In3Al4P5As2 (space group Cm), +3.6% shear strain between [001] and [010] by optB88-vdW => calculated band gap 1.04 eV
ordered In0.5Al0.5BN2 (space group #156) by DFT-LDA => density of states within about 0.2 eV of the Fermi energy 0.319 states/eV per atom
Sb (space group R-3m) by DFT-LDA (remark: doubtful: it includes the strain energy of another functional's geometry) => E − E(R-3m) -8.94 meV/atom
rock salt OZn (space group #225) by SevenNet-l3i5 (machine-learned potential) => G_Hill 60.03 GPa, Young's modulus (Voigt–Reuss–Hill average) 161.3 GPa, second-order elastic constant C11 227.9 GPa, second-order elastic constant C12 143.5 GPa, second-order elastic constant C44 76.05 GPa, Voigt-Reuss-Hill Poisson ratio ν_VRH 0.343 [expt.: OZn (P63mc): Young's modulus 123 GPa, Poisson's ratio 0.358 (single crystal); OZn (wurtzite, P63mc): shear modulus 45.55 GPa (single crystal, 293 K, Hill average from single-crystal constants, ultrasonic pulse)]
ordered W0.5Mo0.5Se0.75Te1.25 (space group #6), +1.5% uniaxial strain along [010], other dimensions held by PBE+D3(BJ) => density of states within about 0.4 eV of the Fermi energy 0.334 states/eV per atom, E_strained − E_unstrained 1.814 meV/atom, σ_uniaxial (tensile > 0) 1.960 GPa
TaNbP2 (space group P-6m2) by r²SCAN => second-order elastic constant C13 151.2 GPa, second-order elastic constant C33 429.5 GPa, second-order elastic constant C44 194.5 GPa
ordered Sn0.25Ge0.125Si0.625 (space group #6) by GGA-PBE => cell volume per atom 24.3 Å^3/atom
BiSn (space group #166) by WC (remark: doubtful: it includes the strain energy of another functional's geometry) => E − E(Cmce) 73.44 meV/atom
rock salt LuTe (space group #225) by GGA-PBEsol => density of states within about 0.2 eV of the Fermi energy 0.593 states/eV per atom, Fermi velocity averaged over the Fermi surface 7.707 10⁵ m/s
ordered W0.5Mo0.5S2, freestanding sheet by GGA-PBE => frequency of the lowest Γ-point optical mode (negative values denote imaginary frequencies) 141.2 cm^-1
GeNa4O4 (space group #2) by PBE+D3(BJ) => calculated band gap 2.96 eV
Al3PN2 (space group Cmc21), -3% uniaxial strain along [001] by GGA-PBE => cell volume per atom 13.0 Å^3/atom